Relaxed structures from a DFT study of the reaction Al (adatom) + Ga (top layer) → Al (top layer) + Ga (adatom) (incorporation of an adatom) on clean GaP(110)

They can include metastable forms and reference structures, such as a clean host or a free molecule. Learned potentials proposed many of the starting structures, and made any amorphous part.

A slab (AlGa30H12P30, net moment 1 μB), relaxed in r2SCAN+rVV10 with the first 24 atoms held:
73
Lattice="11.5332 0 0 0 10.8736 0 0 0 22.5" pbc="T T F"
H 1.922 3.625 6
H 5.767 3.625 6
H 9.611 3.625 6
H 1.922 9.062 6
H 5.767 9.062 6
H 9.611 9.062 6
H 0 0.534 6.114
H 3.844 0.534 6.114
H 7.689 0.534 6.114
H 0 5.97 6.114
H 3.844 5.97 6.114
H 7.689 5.97 6.114
P 0 1.359 7.282
P 3.844 1.359 7.282
P 7.689 1.359 7.282
Ga 1.922 2.718 7.282
Ga 5.767 2.718 7.282
Ga 9.611 2.718 7.282
P 0 6.796 7.282
P 3.844 6.796 7.282
P 7.689 6.796 7.282
Ga 1.922 8.155 7.282
Ga 5.767 8.155 7.282
Ga 9.611 8.155 7.282
P 1.918 4.01 9.223
P 5.767 4.007 9.209
P 9.615 4.01 9.223
Ga 0 5.376 9.18
Ga 3.846 5.367 9.168
Ga 7.687 5.367 9.168
P 1.918 9.45 9.219
P 5.767 9.463 9.206
P 9.615 9.45 9.219
Ga 0 10.815 9.181
Ga 3.836 10.812 9.18
Ga 7.697 10.813 9.18
P 0 1.254 11.146
P 3.835 1.27 11.127
P 7.698 1.27 11.127
Ga 1.917 2.637 11.122
Ga 5.767 2.62 11.094
Ga 9.617 2.637 11.122
P 0 6.72 11.131
P 3.845 6.732 11.1
P 7.689 6.732 11.1
Ga 1.921 8.093 11.123
Ga 5.767 8.103 11.099
Ga 9.612 8.093 11.123
P 1.927 4.017 13.05
P 5.767 3.979 12.987
P 9.607 4.017 13.05
Ga 3.873 5.35 13.023
Ga 7.661 5.35 13.023
P 5.767 9.522 13.009
Ga 0 5.364 13.093
P 1.949 9.443 13.076
P 9.584 9.444 13.076
Ga 0 10.789 13.144
Ga 3.847 0.014 13.163
Ga 7.687 0.014 13.163
Ga 5.767 7.789 14.494
Ga 1.933 2.267 14.59
Ga 9.6 2.267 14.59
Ga 1.899 7.678 14.582
Ga 9.634 7.678 14.582
Al 5.766 2.591 14.898
P 3.908 6.562 15.096
P 7.625 6.562 15.096
P 0 1.143 15.168
P 3.867 1.198 15.192
P 7.667 1.198 15.192
P 0 6.514 15.192
Ga 5.766 4.901 16.437

A slab (AlGa30H12P30, net moment 1 μB), relaxed in r2SCAN+rVV10 with the first 24 atoms held:
73
Lattice="11.5332 0 0 0 10.8736 0 0 0 22.5" pbc="T T F"
H 1.922 3.625 6
H 5.767 3.625 6
H 9.611 3.625 6
H 1.922 9.062 6
H 5.767 9.062 6
H 9.611 9.062 6
H 0 0.534 6.114
H 3.844 0.534 6.114
H 7.689 0.534 6.114
H 0 5.97 6.114
H 3.844 5.97 6.114
H 7.689 5.97 6.114
P 0 1.359 7.282
P 3.844 1.359 7.282
P 7.689 1.359 7.282
Ga 1.922 2.718 7.282
Ga 5.767 2.718 7.282
Ga 9.611 2.718 7.282
P 0 6.796 7.282
P 3.844 6.796 7.282
P 7.689 6.796 7.282
Ga 1.922 8.155 7.282
Ga 5.767 8.155 7.282
Ga 9.611 8.155 7.282
P 1.922 4.026 9.206
P 5.771 4.013 9.219
P 9.607 4.013 9.219
Ga 3.852 5.375 9.179
Ga 7.689 5.377 9.18
Ga 11.525 5.375 9.179
P 1.922 9.445 9.209
P 5.771 9.447 9.223
P 9.607 9.447 9.223
Ga 0.002 10.804 9.169
Ga 3.843 10.804 9.168
Ga 7.689 10.813 9.18
P 0.001 1.295 11.101
P 3.844 1.296 11.1
P 7.689 1.283 11.132
Ga 1.922 2.667 11.101
Ga 5.768 2.658 11.126
Ga 9.61 2.655 11.124
P 3.853 6.708 11.126
P 7.69 6.69 11.145
P 11.524 6.706 11.127
Ga 1.921 8.056 11.093
Ga 5.773 8.073 11.121
Ga 9.606 8.074 11.121
P 1.923 4.086 13.012
P 1.921 9.415 12.983
P 5.762 9.452 13.05
P 9.615 9.453 13.048
Ga 0.029 10.786 13.023
Ga 3.814 10.783 13.02
P 5.739 4.003 13.086
P 9.639 4.006 13.077
Ga 7.689 5.351 13.141
Ga 7.689 10.801 13.097
Ga 0.003 5.454 13.164
Ga 3.844 5.454 13.16
Ga 1.913 2.35 14.495
Al 5.78 2.225 14.588
Ga 9.587 2.238 14.581
Ga 5.754 7.701 14.589
Ga 9.626 7.703 14.588
Ga 1.924 8.042 14.908
P 0.059 1.123 15.098
P 3.77 1.117 15.099
P 7.694 1.075 15.195
P 0.03 6.639 15.194
P 3.817 6.636 15.192
P 7.69 6.577 15.163
Ga 1.93 10.292 16.418

A slab (AlGa30H12P30, net moment 1 μB), relaxed in r2SCAN+rVV10 with the first 24 atoms held:
73
Lattice="11.5332 0 0 0 10.8736 0 0 0 22.5" pbc="T T F"
H 1.922 3.625 6
H 5.767 3.625 6
H 9.611 3.625 6
H 1.922 9.062 6
H 5.767 9.062 6
H 9.611 9.062 6
H 0 0.534 6.114
H 3.844 0.534 6.114
H 7.689 0.534 6.114
H 0 5.97 6.114
H 3.844 5.97 6.114
H 7.689 5.97 6.114
P 0 1.359 7.282
P 3.844 1.359 7.282
P 7.689 1.359 7.282
Ga 1.922 2.718 7.282
Ga 5.767 2.718 7.282
Ga 9.611 2.718 7.282
P 0 6.796 7.282
P 3.844 6.796 7.282
P 7.689 6.796 7.282
Ga 1.922 8.155 7.282
Ga 5.767 8.155 7.282
Ga 9.611 8.155 7.282
P 1.922 4.007 9.208
P 5.77 4.01 9.223
P 9.608 4.01 9.223
Ga 0.002 5.367 9.169
Ga 3.842 5.367 9.169
Ga 7.689 5.375 9.18
P 1.922 9.462 9.207
P 5.771 9.451 9.218
P 9.607 9.451 9.218
Ga 3.852 10.813 9.181
Ga 7.689 10.815 9.181
Ga 11.526 10.813 9.181
P 3.852 1.27 11.129
P 7.689 1.255 11.144
P 11.526 1.271 11.128
Ga 1.922 2.624 11.098
Ga 5.77 2.638 11.121
Ga 9.607 2.637 11.122
P 0.001 6.73 11.102
P 3.843 6.731 11.101
P 7.69 6.72 11.129
Ga 1.921 8.104 11.102
Ga 5.767 8.092 11.123
Ga 9.612 8.092 11.122
P 1.922 3.976 12.992
Ga 0.031 5.348 13.026
Ga 3.812 5.35 13.024
P 1.923 9.523 13.013
P 5.76 4.016 13.054
P 9.617 4.015 13.051
Ga 7.69 5.362 13.089
P 5.738 9.446 13.073
P 9.638 9.446 13.071
Ga 7.688 10.791 13.144
Ga 0.004 0.018 13.166
Ga 3.84 0.021 13.171
Ga 1.922 7.786 14.495
Al 5.753 2.262 14.597
Ga 9.628 2.265 14.593
Ga 5.789 7.676 14.572
Ga 9.588 7.676 14.572
Ga 1.92 2.606 14.923
P 0.061 6.562 15.097
P 3.784 6.561 15.096
P 7.696 1.139 15.166
P 0.03 1.201 15.196
P 3.81 1.202 15.198
P 7.689 6.514 15.186
Ga 1.917 4.858 16.425

A slab (AlGa30H12P30, net moment 1 μB), relaxed in r2SCAN+rVV10 with the first 24 atoms held:
73
Lattice="11.5332 0 0 0 10.8736 0 0 0 22.5" pbc="T T F"
H 1.922 3.625 6
H 5.767 3.625 6
H 9.611 3.625 6
H 1.922 9.062 6
H 5.767 9.062 6
H 9.611 9.062 6
H 0 0.534 6.114
H 3.844 0.534 6.114
H 7.689 0.534 6.114
H 0 5.97 6.114
H 3.844 5.97 6.114
H 7.689 5.97 6.114
P 0 1.359 7.282
P 3.844 1.359 7.282
P 7.689 1.359 7.282
Ga 1.922 2.718 7.282
Ga 5.767 2.718 7.282
Ga 9.611 2.718 7.282
P 0 6.796 7.282
P 3.844 6.796 7.282
P 7.689 6.796 7.282
Ga 1.922 8.155 7.282
Ga 5.767 8.155 7.282
Ga 9.611 8.155 7.282
P 1.922 4.012 9.221
P 5.761 4.019 9.211
P 9.616 4.019 9.211
Ga 0.005 5.378 9.183
Ga 3.84 5.378 9.182
Ga 7.689 5.372 9.172
P 1.922 9.445 9.221
P 5.763 9.447 9.219
P 9.614 9.447 9.219
Ga 0.004 10.808 9.177
Ga 3.841 10.808 9.176
Ga 7.689 10.8 9.16
P 0.008 1.274 11.126
P 3.837 1.274 11.126
P 7.689 1.313 11.073
Ga 1.923 2.661 11.134
Ga 5.745 2.656 11.107
Ga 9.633 2.653 11.104
P 0.003 6.707 11.138
P 3.84 6.708 11.137
P 7.689 6.708 11.111
Ga 1.921 8.08 11.124
Ga 5.762 8.067 11.116
Ga 9.615 8.067 11.116
P 5.761 4.022 13.04
P 9.616 4.025 13.033
P 5.773 9.436 13.033
P 9.605 9.435 13.033
Ga 7.689 10.803 12.969
P 1.923 4.044 13.069
Ga 7.688 5.393 13.089
P 1.923 9.452 13.052
Ga 3.854 10.804 13.104
Ga 11.524 10.8 13.1
Ga 3.853 5.421 13.155
Ga 11.525 5.42 13.157
Al 5.703 2.267 14.545
Ga 9.683 2.277 14.534
Ga 1.922 2.275 14.561
Ga 1.924 7.723 14.609
Ga 5.809 7.84 14.773
Ga 9.574 7.839 14.775
P 7.698 1.16 15.039
P 7.69 6.507 15.127
P 0.015 1.111 15.172
P 3.822 1.107 15.176
P 3.864 6.619 15.199
P 11.519 6.618 15.202
Ga 7.705 9.552 16.041
